An Al–H defect pair ($\mathrm{Al_{Si}}$–$\mathrm{H_{i}}$) in 3C-SiC (in its lowest form at each charge) was studied in DD-r2SCAN (remark: not checked against measurements), where its lowest principal value of the elastic dipole (positive if it expands the crystal) (charge 0) equals 3.9 eV, its middle principal value of the elastic dipole (positive if it expands the crystal) (charge 0) equals 10.1 eV and its highest principal value of the elastic dipole (positive if it expands the crystal) (charge 0) equals 12.3 eV.